Calculated properties

Q: What does rev-vdW-DF2 give for CpH/Ir(211)?
A: The minimum bond length from adsorbed-species carbon to surface iridium is 2.17 Å and the longest C–C bond in the adsorbed species is 1.52 Å.